## TaLaBa₂O₆ (C2/m)
G0W0+BSE results
remark: doubtful
binding energy E_bind of the lowest momentum-direct exciton: 0.617 eV
refractive index n at 589 nm with electron-hole interaction: 2.143

## SiC2N4 (Pn-3m)
r2SCAN results
calculated direct gap Eg,dir: 4.834 eV

## Y₃LaBa₃O₉ (R3)
PBEsol results
cell volume per atom: 17.4 Å3/atom

## FeCaOS (P2₁), -1.2% biaxial strain parallel to (100)
HSE06 results
cell length a: 3.803 Å
unit-cell parameter b: 5.696 Å
c-axis lattice parameter: 6.757 Å
density ρ: 3.396 g/cm3
⟨dNN⟩: 2.137 Å
shortest Ca–X distance (X in the first shell): 2.301 Å